In-Zn-O in the amorphous phase (In:Zn at. ratio 2:1), metal atom (of those within 4 Å) whose 1s level changes most at interstitial H (charge +1)
functional: r²SCAN ΔSCF
remark: not checked against measurements; a learned potential made the glass; without the cell's charged background, about 0.2 eV higher per unit of positive charge; some sites include a lasting rearrangement of the glass
ΔEB(In 3d) relative to the In average in the defect-free film (mean of 18 sites where the atom is In): 0.08 eV
lowest In 3d binding energy shift among 18 In sites with respect to the In average in the defect-free film: -0.22 eV
shift in In 3d core-electron binding energy (ΔCEBE) from the In average of the film without defects, maximum of 18 indium sites: 0.61 eV
mean In 3d core-level binding-energy shift over the 11 sites bonded to 5 O (relative to the In mean in the defect-free film): 0.15 eV
mean In 3d core-level binding-energy shift over the 6 sites bonded to 6 O (relative to the In mean in the defect-free film): -0.02 eV

amorphous In-Ga oxide (In:Ga = 2:1), In atom (with a share of the trapped electrons; neighbours O at 2.20, 2.20, 2.26, 2.27 and 2.42 Å; nearest metal In at 2.84 Å; 3.72 Å from the defect) at interstitial H (charge -1; as a hydroxyl; nearest metals In at 2.5 Å, In at 2.6 Å, In at 2.7 Å, Ga at 2.8 Å and Ga at 3.1 Å)
functional: r²SCAN ΔSCF
remark: not checked against measurements; a learned potential made the glass; metals trap two of the electrons, and in HSE06 such forms are almost never as stable as charge +1; includes a lasting rearrangement of the glass; without the cell's charged background, about 0.2 eV higher per unit of positive charge
XPS chemical shift ΔEb of the In 3d level relative to its mean in the defect-free film: -0.18 eV

a-In–Ga–Zn–O with cation ratio In:Ga:Zn = 4:1:1, In atom (neighbours O at 2.08, 2.12, 2.18, 2.23 and 2.62 Å; H at 1.84 Å; nearest metal In at 2.96 Å; 1.84 Å from the defect) at an O vacancy holding one H (charge +1; as H on metal; the missing O was bonded to 3 In; nearest metals In at 2.1 Å, In at 2.2 Å, In at 2.9 Å, In at 3.7 Å and In at 3.7 Å)
functional: LAK ΔSCF on r²SCAN geometries
remark: not checked against measurements; a learned potential made the glass; without the cell's charged background, about 0.2 eV higher per unit of positive charge
XPS chemical shift ΔEb of the In 3d level relative to its mean in the defect-free film: 0.00 eV